First-principles data

ωB97X-D3(BJ) gives gaseous HfCl3(NiPr2)⁻ (doublet, anion of: trichloro(diisopropylamido)hafnium) a Hirshfeld spin population on the diisopropylamido ligand of 0.10.
ωB97M-V//ωB97X-D3(BJ) predicts that the reaction Si₂H₆⁺(g) → Si₂H₅(g) + H⁺(g) (remark: not checked against measurements) has a dissociation energy at 0 K of 7.66 eV.
r2SCAN+rVV10 gives the reaction Hf(NMe2)4 → C8H23HfN4* + H* (by C-H scission; Hf(NMe2)4 = tetrakis(dimethylamido)hafnium) at a full inhibitor layer of butylphosphonic acid (bound by BuPO3H2 → PC4H10O3* + H*; 3.8 per nm²) on bare C54-phase TiSi₂(001) (supercell area of 1.57 nm²) (remark: an unconfirmed saddle; the slab has a lower form) a Bader charge of the reacting Ti atom at the transition state of 1.46 e, a Bader charge of the reacting Si atom at the transition state of -0.55 e, a Bader charge of the reacting C atom at the transition state of 0.61 e and a Bader charge of the reacting H atom at the transition state of -0.37 e.
HSE06 on r2SCAN+rVV10 geometries gives polar orthorhombic HfO₂ (space group 29) with cation-site Ca at 3.12% and compensating O vacancies on 1.56% of the O sublattice (-3% biaxial strain relative to the polar phase's (001) plane, lowest-energy orientation for this phase, one Hf₃₁CaO₆₃ SQS cell) (remark: not checked against measurements) an energy relative to the polar Pca21 film of -72.6 meV per formula unit.
transition-state theory on optB88-vdW//r2SCAN+rVV10 predicts that HfCl4 adsorbed on a full inhibitor layer of butanethiol (bound by BuSH + OH* → C4H9S* + H2O; 3.0 per nm²), less one molecule per cell, on hydroxylated monoclinic ZrO₂ (1̄11) surface with a bridging OH density of 4.5 nm⁻² (supercell area of 1.33 nm²) (remark: not checked against measurements; with estimated vibrations) has a Arrhenius activation energy of molecular desorption (250 °C) of 2.45 eV, a log10 of the rate constant of molecular desorption in s⁻¹ (150 °C) of -11.9, a log10 of the rate constant of molecular desorption in s⁻¹ (250 °C) of -6.3 and a log10 of the rate constant of molecular desorption in s⁻¹ (350 °C) of -2.5.
DFT-HSE06 gives an Au-on-Al substitution (Au(Al)) in 2H-AlN (most stable geometry for each charge state) (remark: not checked against measurements) a transition level above the valence band top at a hydrostatic volume change of -1.5% (-1/-2) of 2.778 eV, a transition level above the valence band top at a hydrostatic volume change of +1.5% (-1/-2) of 2.725 eV, a transition level above the valence band top at -2% biaxial strain in the (001) plane (-1/-2) of 2.854 eV, a transition level above the valence band top at +2% biaxial strain in the (001) plane (-1/-2) of 2.588 eV, a transition level above the valence band top at -1% strain under uniaxial stress along [100] in the most favourable orientation (-1/-2) of 2.781 eV and a transition level above the valence band top at +1% strain under uniaxial stress along [100] in the most favourable orientation (-1/-2) of 2.727 eV.
DFT-r2SCAN gives the Ru/Ir interphase boundary with (0001)_hcp and (111)_fcc contact planes (from bottom to top, strain no more than 0.3%, close-packed rows aligned) (remark: an idealized interface) a net Bader charge per area of the lower Ru of 1.9 e/nm² and a net Bader charge per area of the upper Ir of -1.9 e/nm².
LC-ωPBE-D3(BJ)/SMD//B3LYP-D4 predicts that the aqueous reaction HF + H6F2O4Si4 (SMILES F[Si]1(F)O[SiH2]O[SiH2]O[SiH2]O1) → SiF3(OSiH2OSiH2OSiH2OH) (un-ionized molecules at 1 M in pure water, without explicit solvation) (remark: checked against only a few measurements; the continuum hydrates HF too weakly) has a Gibbs energy of reaction at 25 °C of 14.2 kJ/mol.
r2SCAN with semicore states predicts that an In atom (bonded to 6 O at 2.12 to 2.40 Å) in a-In-Ga-O (cation ratio In:Ga = 1:5) (defect-free, melt-quenched sample 2) (remark: such values missed their lab check, which had only other elements; a learned potential made the glass) has a quadrupole coupling C_Q of ¹¹⁵In of 163 MHz.
scalar-relativistic LDA predicts that an isolated neutral Mo–Bi atom pair (most stable electronic state found, E = 0 for the dissociated atoms) (remark: not checked against measurements; lacks spin-orbit coupling, which matters here) has an interaction energy (1.2 Å apart) of 129.5 eV, an interaction energy (1.3 Å apart) of 86.53 eV, an interaction energy (1.4 Å apart) of 57.97 eV, an interaction energy (1.5 Å apart) of 38.72 eV, an interaction energy (1.6 Å apart) of 24.93 eV and an interaction energy (1.8 Å apart) of 8.687 eV.
harmonic transition-state theory on r2SCAN+rVV10//rev-vdW-DF2 predicts that CH₂CHCHO* + O* → CH₂CHCO* + OH* on Rh(111) (remark: the same calculation in rev-vdW-DF2 missed its lab check on barriers; the slab's lower magnetic state isn't used) has a log10 of the forward rate constant in s⁻¹ (200 °C, per site at unit coverages) of -2.5, a log10 of the forward rate constant in s⁻¹ (300 °C, per site at unit coverages) of 0.3, a log10 of the forward rate constant in s⁻¹ (400 °C, per site at unit coverages) of 2.3 and a log10 of the backward rate constant in s⁻¹ (300 °C, per site at unit coverages) of -0.6.
ωB97X-D3(BJ) predicts that gaseous Ir(O)H2 (name: dihydridooxoiridium) has a Ir-O distance of 1.681 Å, a Ir-H distance (center to ligand) of 1.574 Å, a H-Ir-H angle of 104 degrees and a H-Ir-O angle of 115 degrees.